r2SCAN+rVV10 gives a gain peak (mostly the antisymmetric stretch of H bonded to two Si) in the infrared difference spectrum (after less before, reacting groups only, field normal to the surface, 20 cm-1 line width) of the step H* + H* → H2(g) (with both atoms from the first of two neighbouring top atoms that aren't dimerised (SiH-H and SiH-H); each site atom also has an outer H) on Si(001)(2×1)-H (cell covering 2.4 square nanometres) (remark: the product may have lower forms) a vibrational frequency in the harmonic approximation of 1585 cm-1.